First-principles data

Calculations on gaseous B(OMe) (name: methoxoboron) with binary-encounter-Bethe (BEB) theory on G0W0 levels//ωB97X-D3(BJ) (remark: this method missed its lab check) yield a peak total electron-impact ionization cross section of 6.36 Å².

With binary-encounter-Bethe (BEB) theory on Hartree-Fock orbitals with an ωB97M-V threshold, we obtain for gaseous PO (name: phosphorus monoxide) (remark: this method missed its lab check) a peak total electron-impact ionization cross section of 4.50 Å².